When a Si dangling bond back-bonded to two C and one O near the SiO2/3C-SiC(001) interface (0.8 Å into the 3C-SiC from interface 1, total charge 0, reaction: Si• + H2 → Si-H + H) is calculated with RPBE (remark: one path at one site in one model; the products have a lower arrangement; the same calculation in HSE06 missed its lab check), the FS energy referenced to the separated reactants, neutral dangling bond and gas-phase H2 is 1.88 eV.